{"formula": "AlAg5La6", "sg": "Cmmm", "xc": "PET-MAD-S 1.6 (machine-learned potential)", "minimum optical phonon frequency ω_min at the Γ point (imaginary modes negative) [cm⁻¹]": 21.63}